Calculated properties

HSE06-D3(BJ) on r2SCAN+rVV10 geometries gives a parallel bilayer of MoS2 in AbA BcB stacking (at -1% biaxial strain, sites lettered from the bottom, anions in capitals) (remark: not checked against measurements) a Δφ (electrostatic potential in vacuum, above minus below) of -47.0 mV.
HSE06-D3(BJ) on r2SCAN+rVV10 geometries gives a 5-layer stack of WSe2 in AbA BcB CbC AcA CaC stacking (anion positions in capital letters, lowest atomic plane first) (remark: not checked against measurements) a Δφ (electrostatic potential in vacuum, above minus below) of 0.6 mV and a 2D sheet polarization normal to the plane (positive toward the top) of 0.005 pC/m.